Task: estimate the r²SCAN result for monoclinic Ba2SrIrO6 [C2/m].
Answer: theoretical band gap 0.74 eV

Task: estimate the r²SCAN result for tetragonal Zn3Al2P4 [P-42c].
Answer: theoretical band gap 0.00 eV

Q: What does HSE06 give for monoclinic InGa5S6 [Cm]?
A: The theoretical band gap is 2.58 eV.

Task: estimate the HSE06 result for cubic NbFeRuAl [F-43m].
Answer: theoretical band gap 0.77 eV

Q: What does HSE06 give for BeAlRhO4 [Pnma]?
A: The theoretical band gap is 3.74 eV.

Q: What does HSE06 give for monoclinic TlAg2Zn2(AsO4)3 [C2/c]?
A: The theoretical band gap is 1.64 eV.

Task: estimate the HSE06 result for triclinic AgCd4Al(BF4)4F12 [P-1].
Answer: theoretical band gap 1.89 eV

Q: What does r²SCAN give for Mg2FeMoN4 [Pc]?
A: The theoretical band gap is 0.46 eV.

Task: estimate the r²SCAN result for hexagonal Pd3Tl [P6_3/mmc].
Answer: theoretical band gap 0.00 eV

Task: estimate the HSE06 result for orthorhombic Ni4IrCu9Ga2 [Cmmm].
Answer: theoretical band gap 0.00 eV

Q: What does HSEsol give for monoclinic ThZrO4 [P2_1]?
A: The theoretical band gap is 5.69 eV.

Task: estimate the G0W0 with spin-orbit coupling result for Na16Hg3Te8 [R-3m].
Answer: theoretical band gap 2.20 eV

Q: What does HSE06 give for triclinic Ga(OH)2F [P-1]?
A: The theoretical band gap is 5.89 eV.

Task: estimate the HSE06 result for cubic Cd3BeSe4 [P-43m].
Answer: theoretical band gap 2.12 eV

Q: What does r²SCAN give for Nd28C2O41 [P-1] (remark: 4f levels left out)?
A: The theoretical band gap is 3.58 eV.

Task: estimate the QSGW result for Y2Se3 [Immm].
Answer: theoretical band gap 3.05 eV